First-principles data

The reaction GeCl4(g) + H* → GeCl3* + HCl(g) (exchange with a surface group; the two bonds swap partners) at a surface Sn atom next to Ge on H-terminated Ge(001)-(2×1) (periodic surface cell, 2.56 nm²) was studied in rev-vdW-DF2//r²SCAN+rVV10 (remark: not checked against measurements), where its energy of reaction between isolated reactants and isolated products equals -0.64 eV. The ligand transfer F* + SiH2Cl2 → Cl* + SiH2FCl, which hands Cl to a top Al atom (originally bonded to 3 O and 3 F) on fluorinated α-Al2O3(0001) with 15.3 F/nm² (1.37 nm^2 surface supercell) was studied in ωB97M-V//r²SCAN+rVV10 (remark: not checked against measurements; a surface atom is also pulled from its site), where its energy of the adsorbed products relative to the separated reactants, before desorption equals 1.69 eV.